Calculated properties

With DEVSIM, from AMSET on HSE06's bands, we obtain for Ho2CCl2 (space group R-3m) a NMOS drive current of 401 μA/μm.